Computed values

formula; symmetry; system; theory; remark; result
α-Al2O3; -; Sb incorporated on the Al sublattice (SbAl), charge +2; r²SCAN; such values missed their lab check; "initial-state O 1s BE shift vs. the perfect crystal (avg. of 3 atoms, 1.9 Å from defect center) 2.14 eV; initial-state O 1s BE shift vs. the perfect crystal (avg. of 3 atoms, 2.0 Å from defect center) 1.93 eV; initial-state O 1s BE shift vs. the perfect crystal (avg. of 3 atoms, 3.2 Å from defect center) 0.85 eV"
monoclinic ZrO2; P21/c; interstitial F, charge -1; r²SCAN; such values missed their lab check; "initial-state O 1s BE shift vs. the perfect crystal (avg. of 2 atoms, 3.1 Å from defect center) -0.11 eV; defect-induced change in the 1s binding energy of one oxygen atom 4.1 Å from the center of the defect (initial-state model, relative to the perfect crystal) -0.24 eV"
monoclinic HfO2; P21/c; Ru on Hf's site, charge -2; r²SCAN; such values missed their lab check; "defect-induced change in the 1s binding energy of one oxygen atom 2.0 Å from the center of the defect (initial-state model, relative to the perfect crystal) -0.35 eV; O 1s binding energy shift from the defect-free crystal in the initial-state approximation, for one atom 2.1 Å from the defect centre (lower value of 2 site types at this distance) -0.62 eV; initial-state O 1s core-level binding energy shift relative to the pristine crystal for an atom 2.1 Å from the defect center (higher value of 2 inequivalent site types at that distance) -0.18 eV; defect-induced change in the 1s binding energy of one oxygen atom 2.2 Å from the center of the defect (initial-state model, relative to the perfect crystal) -0.33 eV; O 1s binding energy shift from the defect-free crystal in the initial-state approximation, for one atom 2.3 Å from the defect centre (lower value of 2 site types at this distance) -0.72 eV; initial-state O 1s core-level binding energy shift relative to the pristine crystal for an atom 2.3 Å from the defect center (higher value of 2 inequivalent site types at that distance) -0.58 eV"
InGaZnO4; P2/m; Al on Zn's site next to a vacancy of Zn, Ga and Zn ordered in rows, charge -1; r²SCAN; such values missed their lab check; "defect-induced change in the 1s binding energy of one oxygen atom 1.4 Å from the center of the defect (initial-state model, relative to the perfect crystal) -0.58 eV; defect-induced change in the 1s binding energy of one oxygen atom 1.5 Å from the center of the defect (initial-state model, relative to the perfect crystal) -0.61 eV; initial-state ΔEB(O 1s) w.r.t. perfect crystal (avg. of 2 atoms at r = 2.7 Å from defect center, lower-valued of 2 site types at this r) -1.10 eV; mean O 1s BE shift vs. defect-free bulk in the initial-state approximation (2 atoms 2.7 Å from the defect centre, higher-valued of 2 groups at this distance) -0.39 eV; defect-induced change in the 1s binding energy of one oxygen atom 3.3 Å from the center of the defect (initial-state model, relative to the perfect crystal) -0.32 eV; defect-induced change in the 1s binding energy of one oxygen atom 3.4 Å from the center of the defect (initial-state model, relative to the perfect crystal) -1.11 eV"